{"formula": "fragmentation of surface-bound Ni(cyclo[CCHCHCHCH]) into Ni and cyclo[CCHCHCHCH] adsorbates on aluminum-terminated NiAl(100)", "xc": "rev-vdW-DF2", "remark": "this method puts whole depositions too far uphill", "ΔE_r (each adsorbed species calculated separately) [eV]": 0.12}
{"formula": "dissociation step *CNH₂ → *NH₂ + *C on the (0001) facet of Ti₅Si₃ terminated by both Si and Ti", "xc": "r²SCAN+rVV10//rev-vdW-DF2", "remark": "not checked against measurements; run without spin, with rev-vdW-DF2's change with spin added; the program warned about an electronic state; an adsorbed atom has sunk below the surface", "ΔE_r (each adsorbed species calculated separately) [eV]": -3.36}
{"formula": "otherwise clean silicon (001) surface with (2×1) terraces separated by rebonded SB steps", "case": "reaction Br* + H* → HBr(g) (recombinative desorption) at the two atoms of the upper terrace's last dimer (Ge-Br and Ge-H), periodic surface cell, 4.73 nm²", "xc": "HSE06-D3(BJ)//r²SCAN+rVV10", "remark": "not checked against measurements; a structure isn't fully relaxed; the steps were kept buckled, though a level form with spins is lower in some methods", "ΔE to the non-interacting products (reaction energy) [eV]": 2.10}
{"formula": "reaction TaH(NH3)Cp2* → Ta(NH3)Cp2* + H* on N-terminated ε-TaN(10-11)", "xc": "r²SCAN+rVV10//rev-vdW-DF2", "remark": "this method puts whole depositions too far uphill; an adsorbate's ring lies on the surface, and has nearly left its metal", "ΔE_r (each adsorbed species calculated separately) [eV]": -0.95}
{"formula": "SiH₂Cl₂(ads) → SiH₂Cl(ads) + Cl(ads) on Me-amd-precovered (3.2 nm⁻²) Co/Si-terminated CoSi(100)", "case": "1.56 nm² cell, Me-amd: N,N'-dimethylacetamidinate", "xc": "optB88-vdW//rev-vdW-DF2", "remark": "not checked against measurements; it may split as it lands; the layer rearranges into a lower form than its reference; the layer has a lower arrangement that the search missed", "ΔE_r (each adsorbed species calculated separately) [eV]": -0.83}
{"formula": "low-k organosilicate glass (SiCOH) with a 1:3 CH3:Si ratio (Si₃₀C₁₀O₅₅H₃₀ supercell)", "case": "reaction Si-CH3 + HBr → Si-Br + CH4 of one molecule with one Si-CH3 bond, scission of one 1.84 Å bond chosen for its low-lying transition state, with 3 O and 1 C around the attacked silicon and 3 H and 1 Si around the leaving carbon, whose other bonds lie 111°, 111° and 111° from it", "xc": "rev-vdW-DF2 on r²SCAN+rVV10 geometries", "remark": "the same calculation in r2SCAN+rVV10 missed its lab check on reaction energies; the glass is a bond-switching model", "reaction energy ΔE (from the isolated molecule and bare glass, byproduct released as gas, negative if favorable) [eV]": -0.91}
{"formula": "reaction HI* → H* + I* on Ru(0001) precovered with 3.1 Me-amd per nm²", "case": "1.59 nm² cell, Me-amd: N,N'-dimethylacetamidinate", "xc": "r²SCAN+rVV10//rev-vdW-DF2", "remark": "not checked against measurements", "ΔE_r (each adsorbed species calculated separately) [eV]": -2.67}
{"formula": "otherwise H-covered Si(001)-2×1 with unrebonded SB steps", "case": "reaction BH2* + H* → BH* + H2(g) (elimination from an adsorbed fragment; the group's H leaves with the other site's H) at two neighbouring atoms of a step's edge (Si-BH2 and Si-H), 4.73 nm² cell", "xc": "rev-vdW-DF2//r²SCAN+rVV10", "remark": "not checked against measurements", "ΔE_rxn (separated products, best site found) [eV]": 1.40}
{"formula": "SiCl₂I(ads) → SiCl₂(ads) + I(ads) on CoSi₂(110) with mixed Co/Si termination", "xc": "r²SCAN+rVV10//rev-vdW-DF2", "remark": "not checked against measurements", "ΔE_r (each adsorbed species calculated separately) [eV]": -0.14}
{"formula": "hydroxylated rutile SnO₂(110) with 4.7 terminal OH and 4.7 bridging OH per nm²", "case": "reaction O-InCl2* + H2O → O-InCl(OH)* + HCl (co-reactant's ligand exchange; following O-H* + InCl3 → O-InCl2* + HCl; the grafted In is bonded to one O and one OH of the surface), periodic surface cell, 1.29 nm²", "xc": "ωB97M-V//r²SCAN+rVV10", "remark": "not checked against measurements; other bonds change too; sensitive to the slab's thickness", "E_rxn (separated products vs. separated reactants) [eV]": 0.69, "E_des of the gaseous product [eV]": 0.45}
{"formula": "reaction Zr(cyclo[C(CH3)CHCCHCH])(CH3O)(MeCp)(CH3)* → Zr(CH3O)(MeCp)(CH3)* + cyclo[C(CH3)CHCCHCH]* on Al-terminated D023-ZrAl3(110)", "xc": "optB88-vdW//rev-vdW-DF2", "remark": "this method puts whole depositions too far uphill", "ΔE_r (each adsorbed species calculated separately) [eV]": 0.10}
{"formula": "amorphous WO3", "case": "reaction W-O + HBr → W-Br + H-O of one molecule with one W-O bond, at one 1.69 Å bond picked as typical, with the attacked W bonded to 5 O, and the leaving O to 1 W", "xc": "r²SCAN+rVV10", "remark": "this method missed its lab check on reaction energies; a learned potential made the glass; its cells are open ones, with large voids; the search is unsure in glasses with a metal; the attacked bond doesn't fully break", "reaction energy ΔE referenced to the isolated molecule and the bare glass, negative if favorable [eV]": -0.25}